CaMgSeS in Amm2 by revTPSS (remark: doubtful: the cell and its end members may not have kept one structure) -> enthalpy of mixing ΔH_mix from the Cmcm end members CaMgS2 and CaMgSe2 16.96 meV per atom